Formula & Symmetry & Case & Functional & Remark & Result \\
\hline
NaVS2 & R3m & +1% uniaxial strain along [11-20] & PBEsol & not the ground state & net moment 0.5 μB per atom \\
monoclinic Al7N2P2As3 & Cm, monoclinic & lattice parameters set to Ga7N2P2As3 values & r²SCAN & - & hole mass (harmonic mean over directions) 0.431 m_e \\